Simulation summary

crystal & symmetry & system & method & surface energy [J/m2] \\
\hline
Tl3SbS3 & R3m & (01-12) surface & r2SCAN+rVV10 & 0.30 \\